DFT results

gas-phase reaction AlCl2(NEtMe) → AlCl(NEtMe) + Cl by a collision-limit estimate on PBE0-D3(BJ) (remark: not checked against measurements) → log10 of the upper limit to the high-pressure-limit rate constant (s⁻¹) at 200 °C -36.4, log10 of the upper limit to the high-pressure-limit rate constant (s⁻¹) at 300 °C -27.1, log10 of the upper limit to the high-pressure-limit rate constant (s⁻¹) at 400 °C -20.6
wurtzite AlN (P63mc), vacancy of N next to interstitial H, charge +1, spin 1/2, about C1 symmetry, nucleus: N with 4 Al at 1.86 to 1.89 Å, 1.86 Å from the atom with the most spin, mean of 2 alike by DD-PBE0 on HSE06 geometries (remark: this charge is never the stable one) → isotropic part of the nitrogen-14 hyperfine tensor 16.9 MHz, axial part b of the ¹⁴N hyperfine interaction (A∥ = a_iso + 2b) 2.33 MHz, atomic spin population (Voronoi partitioning) 0.050 electrons
SiF3N(CH3)2* dissociation to SiF2N(CH3)2* + F* on the CoSi(100) surface exposing both Co and Si by r2SCAN+rVV10//rev-vdW-DF2 (remark: the same calculation in rev-vdW-DF2 missed its lab check; the slab's lower magnetic state isn't used) → transition-state energy relative to the adsorbed reactant 0.77 eV, ETS − E(gas-phase reactant) -0.32 eV
HCl adsorbate on the (101) surface of α-cristobalite SiO2 bearing 2.4 Me3SiO– and 2.4 OH groups per nm², associative (non-dissociative) adsorption at 0.61 nm⁻² by r2SCAN+rVV10 (remark: distant slab atoms move, so it may depend on the cell's size; one of several forms of this termination) → shortest hydrogen bond donated by the adsorbate's Cl-H group, H···O distance 1.70 Å, largest adsorption-induced change in Cl-H bond length 0.040 Å
bare Mo(110) surface, MoO2Br2 adsorbed on a full inhibitor layer of (dimethylamino)trimethylsilane (bound by SiMe3(NMe2) → SiC5H14N* + ½ H2; 2.0 per nm²), less one molecule per cell,, in-plane cell area 1.54 nm², pressure of the gas 10 Pa by transition-state theory on r2SCAN+rVV10 (remark: not checked against measurements; with estimated vibrations) → log10 of the equilibrium fractional coverage by the intact molecule at 400 °C, ignoring reactions 0.0
reaction Ti(N(CH3)2)2* → Ti(CH3NCH2)(N(CH3)2)* + H* on Si-terminated C54-TiSi2(111) by rev-vdW-DF2 (remark: this method puts whole depositions too far uphill) → reaction energy for separately adsorbed reactants and products 0.29 eV
wurtzite-type AlN with lanthanum substituted on 33.3% of the cation sites, zero external stress, random alloy modelled by one Al32La16N48 SQS by r2SCAN (remark: the same calculation in HSE06 missed its lab check) → theoretical electronic band gap (counting any defect levels) 2.17 eV
wurtzite-type AlN with boron substituted on 8.33% of the cation sites, (0001) film, biaxial strain ε = -3%, one quasi-random cation arrangement in an Al44B4N48 cell by PBEsol (remark: not checked against measurements) → open-circuit longitudinal sound velocity along the c axis 11.54 km/s